Simulation summary

Calculations on Zr3P (space group Cmcm) with r²SCAN yield an enthalpy of formation of -0.92 eV/atom. With r²SCAN+U, we obtain for triclinic Ag₃V₄O₁₂ (space group P1, triclinic) a net spin moment of 0.00 μB/atom. Calculations on the (110) face of orthorhombic Ca₂Pd₄Ge₃ (space group Cmce, orthorhombic) with r²SCAN yield a work function Φ of 3.74 eV. Calculations on tetragonal Ag₂MgGeO₄ (space group I-4, tetragonal) with r²SCAN yield a cell volume per atom of 13.7 A^3/atom. Calculations on orthorhombic TiNbAs (space group Pnma, orthorhombic) with r²SCAN yield a bulk elastic modulus of 167 GPa. Calculations on orthorhombic Na₂BeSe₂ (space group Ibam, orthorhombic) with AFQMC on cohesion (against r²SCAN) yield a change in cohesive energy on going from DFT to auxiliary-field QMC of 0.01 eV/atom. With r²SCAN+rVV10, we obtain for the (11-1) face of monoclinic Ag₂Al₂Te₃S (space group C2, monoclinic) a specific surface energy of 0.46 J/m^2. Calculations on hexagonal BN (boron nitride) (space group P6₃/mmc, hexagonal) with derived from diffusion Monte Carlo on cohesion (with LDA's fixed nodes) and from the RPA on formation and cohesion (on r²SCAN's orbitals) yield a cohesive energy missed by the RPA of 0.37 eV/atom.